Computed values

- SrI2-type EuI2, Br atom occupying an I lattice site (3-fold site), 1 out of 16: DFT (PBEsol) net spin magnetic moment per cell 56 Bohr magnetons, largest single-site spin moment (m_max) 6.942 Bohr magnetons
- beta-Co, substitutional Sc impurity, 1 out of 27: DFT (PBEsol) (remark: doubtful) net spin magnetic moment per cell 39.78 Bohr magnetons
- AlSb (F-43m), Ge substituting for Al, 1 in 27: DFT-LDA (remark: doubtful) net spin magnetic moment per cell 0.000 Bohr magnetons, largest single-site spin moment (m_max) 0.000 Bohr magnetons
- CuGaCl2I2 (P1, #1), neutral Cu monovacancy, supercell of 36 atoms: r2SCAN+rVV10 (remark: doubtful) net spin magnetic moment per cell 1 Bohr magnetons
- GeAsSe, Si atom occupying an As lattice site in a sheet, 1 out of 12: DFT-LDA (remark: doubtful) net spin magnetic moment per cell 0.008 Bohr magnetons, largest single-site spin moment (m_max) 0.001 Bohr magnetons
- CsC2O2 (C2/m, #12), neutral H interstitial defect, supercell of 40 atoms: revTPSS net spin magnetic moment per cell 1 Bohr magnetons, largest single-site spin moment (m_max) 0.238 Bohr magnetons
- Rb2LiAlH6 (Fm-3m, #225), Ba atom occupying a Rb lattice site, 1 out of 8: BLYP+D3 (remark: doubtful) net spin magnetic moment per cell 0.373 Bohr magnetons, largest single-site spin moment (m_max) 0.021 Bohr magnetons
- Mn2PtGe (P4/mmm, #123), Zn atom occupying a Ge lattice site, 1 out of 8: r2SCAN meta-GGA (remark: doubtful) net spin magnetic moment per cell 62.33 Bohr magnetons
- chalcopyrite ZnSiAs2 (I-42d, #122), Mn atom occupying a Si lattice site, 1 out of 10: r2SCAN+rVV10 net spin magnetic moment per cell 3 Bohr magnetons, largest single-site spin moment (m_max) 3.697 Bohr magnetons
- M-type GdTaO4 (C2/c, #15), Pt atom occupying a Ta lattice site, 1 out of 4: DFT (PBEsol) net spin magnetic moment per cell 29 Bohr magnetons, largest single-site spin moment (m_max) 6.878 Bohr magnetons
- RbCuCl3 (I4/mmm, #139), neutral Rb monovacancy, supercell of 40 atoms: DFT (PBEsol) (remark: doubtful: the moment doesn't fit the electron count, so bands are partly filled on this k-mesh) net spin magnetic moment per cell 0.555 Bohr magnetons, largest single-site spin moment (m_max) 0.076 Bohr magnetons
- Ba2WO5 (Pnma, #62), Sn atom occupying a W lattice site, 1 out of 4: BEEF-vdW net spin magnetic moment per cell 2.001 Bohr magnetons, largest single-site spin moment (m_max) 0.325 Bohr magnetons